DFT results

GFN1-xTB (tight binding) gives diamond cubic tin (+0.75% (110) biaxial strain) an energy relative to the unstrained cell of 1.240 meV/atom and a mean in-plane stress, positive in tension of 0.705 GPa.

GFN1-xTB (tight binding) predicts that GeSiC2 (P-4m2) (+1% biaxial strain in the (100) plane) has an energy relative to the unstrained cell of 3.028 meV/atom and a mean in-plane stress, positive in tension of 4.058 GPa.

GGA-PBEsol predicts that zinc selenide (ZnSe) (-2.4% uniaxial deformation along [001], cell otherwise fixed) has an energy relative to the unstrained cell of 4.500 meV/atom and a uniaxial stress, positive in tension of -2.277 GPa.

PET-OMat-S (machine-learned potential) gives antifluorite Li2Se (Fm-3m) (+1% biaxial strain in the (111) plane) an energy relative to the unstrained cell of 0.902 meV/atom and a mean in-plane stress, positive in tension of 0.754 GPa.

r²SCAN gives zincblende SiGe (F4̄3m) (ε_biax = -2.4% in the (001) plane, all other strains zero) an energy relative to the unstrained cell of 16.83 meV/atom and a mean in-plane stress, positive in tension of -5.484 GPa.

WC predicts that Si₂GeSn (P4̄m2) (+2% (001) biaxial strain) has an energy relative to the unstrained cell of 7.055 meV/atom and a mean in-plane stress, positive in tension of 2.182 GPa.

PET-MAD-S 1.6 (machine-learned potential) gives hexagonal tantalum diboride (-1.2% axial strain in the [112̄0] direction) an energy relative to the unstrained cell of 1.879 meV/atom and a uniaxial stress, positive in tension of -5.422 GPa.

GGA-PBE gives zincblende boron phosphide (+2.4% uniaxial deformation along [111], cell otherwise fixed) an energy relative to the unstrained cell of 8.149 meV/atom and a uniaxial stress, positive in tension of 9.178 GPa.

GFN1-xTB (tight binding) predicts that Al₂PAs (P3m1) (+1.2% (0001) biaxial strain) has an energy relative to the unstrained cell of 2.822 meV/atom and a mean in-plane stress, positive in tension of 1.732 GPa.

PET-OMat-S (machine-learned potential) gives RbYS₂ (R3̄m) (ε_biax = -3% in the (0001) plane, all other strains zero) an energy relative to the unstrained cell of 17.50 meV/atom and a mean in-plane stress, positive in tension of -3.587 GPa.

PET-OMat-S (machine-learned potential) predicts that Na2Te (Fm-3m) (+0.8% uniaxial strain along [110]) has an energy relative to the unstrained cell of 0.173 meV/atom and a uniaxial stress, positive in tension of 0.213 GPa.

r²SCAN predicts that hcp lithium metal (+1.5% axial strain in the [0001] direction) (remark: doubtful: the k-mesh, or the interpolation on it, may be too coarse) has an energy relative to the unstrained cell of 0.248 meV/atom and a uniaxial stress, positive in tension of 0.483 GPa.